Calculated properties

We ran DFT-HSE06 on Bi<sub>Ga</sub> in zinc-blende GaAs (using elemental reference phases for the atomic chemical potentials) (remark: not checked against measurements) and found that its formation energy with Fermi level in mid gap is 2.65 eV, its most stable charge with Fermi level in mid gap is 1 e, its formation energy with Fermi level at valence band top (charge +2) is 1.60 eV, its formation energy with Fermi level at valence band top (charge +1) is 1.97 eV and its formation energy with Fermi level at valence band top (charge 0) is 2.78 eV.

When Y<sub>Ga</sub> in CuAu-ordered GaAlAs<sub>2</sub> (ordered alloy, chemical potentials referenced to the elemental phases) is calculated with DFT-HSE06 (remark: a hybrid suits this metal reservoir poorly; not checked against measurements), the formation energy with Fermi level in mid gap is -0.50 eV, the most stable charge with Fermi level in mid gap is 0.00 e and the formation energy with Fermi level at valence band top (charge 0) is -0.50 eV.

When Zn on Sn's site in alpha-SnO (P4/nmm) (with the pure elements as reservoirs) is calculated with DFT-HSE06 (remark: an unsure finite-size correction; not checked against measurements), the formation energy with Fermi level in mid gap is 0.13 eV, the most stable charge with Fermi level in mid gap is 0.00 e and the formation energy with Fermi level at valence band top (charge 0) is 0.13 eV.

We ran rev-vdW-DF2 with HSE06 band edges on Zn<sub>i</sub> in monoclinic Ga<sub>2</sub>O<sub>3</sub> (using elemental reference phases for the atomic chemical potentials) (remark: a lower state may be missing; not checked against measurements) and found that its formation energy with Fermi level in mid gap is 0.54 eV and its most stable charge with Fermi level in mid gap is 2 e.

We ran r2SCAN with HSE06 band edges on Ta<sub>Hf</sub> in HfZrO<sub>4</sub> (P2<sub>1</sub>, no. 4) (ordered alloy, chemical potentials referenced to the elemental phases) (remark: not checked against measurements) and found that its formation energy with Fermi level in mid gap is 1.69 eV and its most stable charge with Fermi level in mid gap is 1 e.

We ran r2SCAN with HSE06 band edges on Sr<sub>Hf</sub> in ferroelectric orthorhombic HfO<sub>2</sub> (using elemental reference phases for the atomic chemical potentials) (remark: not checked against measurements) and found that its formation energy with Fermi level in mid gap is 3.95 eV and its most stable charge with Fermi level in mid gap is -2 e.

When Si<sub>i</sub> in B<sub>4</sub>C (Cm, no. 8) (using elemental reference phases for the atomic chemical potentials) is calculated with r2SCAN with HSE06 band edges (remark: a lower state may be missing; the guest may have taken a host atom's site; not checked against measurements), the formation energy with Fermi level in mid gap is 6.13 eV and the most stable charge with Fermi level in mid gap is 0.00 e.

We ran DFT-HSE06 on H<sub>Se</sub> in wurtzite CdSe (using elemental reference phases for the atomic chemical potentials) (remark: not checked against measurements) and found that its formation energy with Fermi level in mid gap is 2.19 eV, its most stable charge with Fermi level in mid gap is 1 e and its formation energy with Fermi level at valence band top (charge +1) is 1.40 eV.